ZnVAs2S6 [C2] by DFT (HSE06) -> HSE06 starting-point band gap for G0W0 1.85 eV